DFT results

Crystal  Case  Theory  Remark  Result
splitting of adsorbed Ta(CH3)Cl2 into adsorbed Ta(CH3)Cl and one chlorine adatom on the nitrogen-terminated (10-11) plane of epsilon-phase TaN  -  r2SCAN+rVV10//rev-vdW-DF2  this method puts whole depositions too far uphill  ΔE of reaction with adsorbates at infinite separation -0.51 eV
five-coordinate site of ScF3(100)  ligand transfer F* + AlCl(CH3)2 → CH3* + AlFCl(CH3), which hands CH3 to a top Sc atom (originally bonded to 5 F; already with 2 CH3 in place of as many F), 1.62 nm² surface cell  ωB97M-V//r2SCAN+rVV10  not checked against measurements; other bonds change too  final-state energy before desorption, relative to the separated reactants 0.22 eV
cyclo[CH(SiI2)CHCHCHCH]* -> (Cp)* + SiI2* on Si/Ti-terminated Ti5Si3(0001)  -  r2SCAN+rVV10//rev-vdW-DF2  not checked against measurements; the surface itself rearranges; run without spin, with rev-vdW-DF2's change with spin added; the program warned about an electronic state  ΔE of reaction with adsorbates at infinite separation -1.57 eV
hydroxylated bixbyite In2O3(111), with 3.4 bridging OH per nm²  reaction O-H* + O-InMe2* → (O)2InMe* + CH4 (later ligand exchange; following O-H* + InMe3 → O-InMe2* + CH4; the grafted In is bonded to one O and one OH of the surface), 1.78 nm² cell  RPBE//r2SCAN+rVV10  not checked against measurements  energy change of reaction to the separated products at the most favorable site identified -0.15 eV
otherwise clean Ge(111)-2×2 with adatoms  reaction Br* + H* → HBr(g) (recombinative desorption) at an adatom and the nearest rest atom (Ge-Br and Ge-H), 1.66 nm² cell  HSE06-D3(BJ)//r2SCAN+rVV10  not checked against measurements  reaction energy to the separated products 1.71 eV
hydroxylated monoclinic HfO2 (-111) with terminal and bridging OH densities of 2.3 and 2.3 nm⁻² respectively  reaction O-H* + GaMe3 → O-GaMe2* + CH4 (first ligand exchange), 1.31 nm² supercell  HSE06-D3(BJ)//r2SCAN+rVV10  not checked against measurements; other bonds change too  reaction energy from separated reactants to separated products -1.21 eV; reaction energy ΔE from non-interacting reactants to adsorbed products, desorption not included -1.52 eV; desorption energy of the gas-phase product 0.31 eV
Ta(110) with a terrace Cl density of 4.9 per nm²  etch step *TaO + *Cl → TaOCl(g) (the Ta is an adatom, and takes Cl from the terrace), 1.23 nm² surface cell  rev-vdW-DF2//r2SCAN+rVV10  not checked against measurements; its electronic state is in doubt; other bonds change too; the open-shell product is less sure  reaction energy to the separated products 5.32 eV; product desorption energy 5.39 eV; desorption energy of the gaseous product from its lowest adsorbed form found 5.55 eV
Si36F8O68 model of FSG (SiOF) containing 7 atom % F  reaction Si-O + HBr → Si-Br + H-O of one molecule with one Si-O bond, at one 1.59 Å bond picked as typical, with the attacked Si bonded to 1 F and 3 O, and the leaving O to 2 Si at an angle of 153° to the bond  PBE0-D3(BJ) on r2SCAN+rVV10 geometries  the same calculation in r2SCAN+rVV10 missed its lab check on reaction energies; the glass is a bond-switching model; the attacked bond doesn't fully break  ΔrE relative to the infinitely separated molecule and glass, negative if exoergic 1.18 eV
the reaction H2O* → OH* + H* on Rh(111) precovered with 3.0 CH2CHCH2 per nm²  1.01 nm² cell  RPBE//rev-vdW-DF2  not checked against measurements  ΔE of reaction with adsorbates at infinite separation 0.41 eV
dissociation of adsorbed Ni(CH2CHCH2)(CH2CHCH) into adsorbed Ni(CH2CHCH2) and CH2CHCH on the Al-terminated NiAl(100) surface  -  rev-vdW-DF2  this method puts whole depositions too far uphill  ΔE of reaction with adsorbates at infinite separation -0.40 eV
the reaction HCOOH* → CHOH* + O* on Ru(10-15) precovered with 8.9 CO per nm²  1.35 nm² cell  RPBE//rev-vdW-DF2  not checked against measurements; the layer rearranges into a higher form than its reference, and a lower one may exist; the search may have missed a lower arrangement of the layer  ΔE of reaction with adsorbates at infinite separation 0.80 eV
dissociation of adsorbed Al(C2H5)Cl into adsorbed AlCl and C2H5 on the Al-terminated Ni2Al3(10-11) surface  -  r2SCAN+rVV10//rev-vdW-DF2  this method puts whole depositions too far uphill  ΔE of reaction with adsorbates at infinite separation -0.41 eV
H-transfer step from adsorbed CH3CH(CH3)OH to the Co(0001) surface, CH3CH(CH3)OH* → CH3CH(CH3)O* + H*  -  rev-vdW-DF2  not checked against measurements  ΔE of reaction with adsorbates at infinite separation -0.89 eV
Ge(001)-(2×1) with no spectator adsorbates around the reaction site  reaction Br* + H* → HBr(g) (recombinative desorption) at neighbouring atoms of two dimers in one row (Ge-Br and Sn-H), 2.56 nm² surface cell  r2SCAN+rVV10  not checked against measurements  reaction energy to the separated products 1.56 eV
elementary step Si3H8* → SiH3SiH2* + SiH3* over the Si termination of Mo3Si(110) covered by an additional 8.9 Si atoms per nm²  surface cell area 1.35 nm²  optB88-vdW//rev-vdW-DF2  not checked against measurements  ΔE of reaction with adsorbates at infinite separation -1.10 eV
the reaction Si2H6* → 2 SiH3* on Si-terminated CoSi2(111) precovered with 1.3 iPr-amd per nm²  1.49 nm² cell, iPr-amd: N,N'-diisopropylacetamidinate  rev-vdW-DF2  not checked against measurements  ΔE of reaction with adsorbates at infinite separation -1.23 eV
Si2H6* → 2 SiH3* on Si-precovered Mo(321) (5.4 Si/nm²)  surface cell area 1.11 nm²  optB88-vdW//rev-vdW-DF2  not checked against measurements; an adsorbate has partly split; it may split as it lands; an adsorbed state may be short-lived  ΔE of reaction with adsorbates at infinite separation -0.86 eV
porous organosilicate glass (SiCOH) with a CH3:Si ratio of 2:3 (Si27C18O45H54 model)  reaction Si-CH3 + CH3OH → Si-OCH3 + CH4 of one molecule with one Si-CH3 bond, avg. over 3 typical bond sites  PBE0-D3(BJ) on r2SCAN+rVV10 geometries  the same calculation in r2SCAN+rVV10 missed its lab check on reaction energies; the glass is a bond-switching model  reaction energy (relative to the gas-phase molecule and pristine glass, by-product in the gas phase, negative if exothermic) -1.12 eV
pristine Nb(110) surface  reaction Ti(NMe2)4 → Ti(NMe2)3* + NMe2* (dissociative adsorption), 1.23 nm² surface cell  rev-vdW-DF2//r2SCAN+rVV10  not checked against measurements  reaction energy relative to the separated reactants, product at the best site found -2.91 eV
cyclo[CCHCH2CHCCHCH2CH](ads) + O(ads) → cyclo[CCCH2CHCCHCH2CH](ads) + OH(ads) on Pt(111)  -  RPBE//rev-vdW-DF2  not checked against measurements  ΔE of reaction with adsorbates at infinite separation 0.22 eV
vitreous GeS2  reaction S-S + NH3 → S-NH2 + H-S of one molecule with one S-S bond, minimum encountered when sampling such bonds  rev-vdW-DF2 on r2SCAN+rVV10 geometries  the same calculation in r2SCAN+rVV10 missed its lab check on reaction energies; a learned potential made the glass  ΔrE relative to the infinitely separated molecule and glass, negative if exoergic -0.31 eV
reaction Al(CH3CH(CH2)CH3)3Cl* + ZrCp2Cl* → Zr(CH3CH(CH2)CH3)Cp2Cl* + Al(CH3CH(CH2)CH3)2Cl* on Al-terminated D023-ZrAl3(110)  -  RPBE//rev-vdW-DF2  this method puts whole depositions too far uphill  ΔE of reaction with adsorbates at infinite separation 0.25 eV
the reaction Al(CH3)3* → Al(CH3)2* + CH3* on Al-terminated RuAl(100) precovered with 1.9 tmm per nm²  1.07 nm² cell, tmm: trimethylenemethane  RPBE//rev-vdW-DF2  this method puts whole depositions too far uphill  ΔE of reaction with adsorbates at infinite separation 0.20 eV
cod* + O* → cyclo[CCH2CH2CHCHCH2CH2CH]* + OH* step on an Ir(100) slab  cod: 1,5-cyclooctadiene  RPBE//rev-vdW-DF2  not checked against measurements  ΔE of reaction with adsorbates at infinite separation -0.13 eV
the reaction CH3CH2CH2* → CH3CH2CH* + H* on Al/Cu-terminated η2-CuAl(001) (axes b < c < a)  -  RPBE//rev-vdW-DF2  not checked against measurements  ΔE of reaction with adsorbates at infinite separation 0.65 eV
vitreous SrTiO3  reaction Ti-O + HF → Ti-F + H-O of one molecule with one Ti-O bond, at one 1.84 Å bond picked for a low product, with the attacked Ti bonded to 5 O, and the leaving O to 1 Ti and 4 Sr at angles of 89°, 95°, 105° and 159° to the bond  r2SCAN+rVV10  this method missed its lab check on reaction energies; a learned potential made the glass; other bonds change too; the search is unsure in glasses with a metal; the molecule falls apart with no barrier; the attacked bond doesn't fully break  ΔrE relative to the infinitely separated molecule and glass, negative if exoergic -2.25 eV
the reaction Si3H8* → SiH3SiHSiH3* + H* on Ru/Si-terminated CsCl-type RuSi(110) precovered with 2.1 tmm per nm²  0.97 nm² cell, tmm: trimethylenemethane  RPBE//rev-vdW-DF2  not checked against measurements; an adsorbate has partly split; it may split as it lands; the surface itself rearranges; a bond is so stretched that an adsorbate may be little more than its pieces; the layer rearranges into a higher form than its reference, and a lower one may exist  ΔE of reaction with adsorbates at infinite separation 0.39 eV
fluorinated rutile SnO2(110) surface with 4.7 terminal and 4.7 bridging F atoms per nm²  etch step *SnF + *O + HF(g) + H2O(g) → *SnF-F + *O-H + H2O(g), where F is shared with Sn and Sn (HF splitting its H-F bond over SnF and O, with H2O as the proton's relay), 1.29 nm² surface cell  ωB97M-V//r2SCAN+rVV10  not checked against measurements; other bonds change too; sensitive to the slab's thickness  overall reaction energy at the most favorable site found, separated reactants to separated products 1.13 eV
BPSG (Si28B6P4O75 model, Si:B:P = 14:3:2)  reaction B-O + CH3OH → B-OCH3 + H-O of one molecule with one B-O bond, one typical site, d(B–O) = 1.36 Å, ∠B–O–Si = 139°, attacked B coordination 3 O, leaving O coordination 1 B + 1 Si  r2SCAN+rVV10  this method missed its lab check on reaction energies; the glass is a bond-switching model  ΔrE relative to the infinitely separated molecule and glass, negative if exoergic -0.15 eV
(0001) surface of GaN with an Cl : top-Ga ratio of 3 : 4  ligand transfer Cl* + Hacac → acac* + HCl, which hands acac to a top Ga atom (originally bonded to 3 N and 2 Cl), 1.05 nm² surface cell  r2SCAN+rVV10  not checked against measurements; other bonds change too; the polar slab has an unscreened field  reaction energy from the separated reactants to the separated products -0.11 eV; final-state energy before desorption, relative to the separated reactants 0.09 eV
the reaction SiH2Cl2* → SiHCl2* + H* on Ni/Si-terminated NiSi(111) precovered with 1.9 Me-amd per nm²  1.54 nm² cell, Me-amd: N,N'-dimethylacetamidinate  r2SCAN+rVV10//rev-vdW-DF2  not checked against measurements; an adsorbed state may be short-lived; the layer rearranges into a higher form than its reference, and a lower one may exist; the search may have missed a lower arrangement of the layer  ΔE of reaction with adsorbates at infinite separation -1.26 eV
vitreous ZnSnO3  reaction Sn-O + H2 → Sn-H + H-O of one molecule with one Sn-O bond, attack on the Sn of one SnO5 unit, at a 1.96 Å bond selected for a low-lying product, leaving O shared by 1 Sn and 2 Zn at 110° and 112° to that bond  r2SCAN+rVV10  this method missed its lab check on reaction energies; a learned potential made the glass; other bonds change too; the search is unsure in glasses with a metal; reducing the cations instead may be far more favourable; the attacked bond doesn't fully break  ΔrE relative to the infinitely separated molecule and glass, negative if exoergic 0.04 eV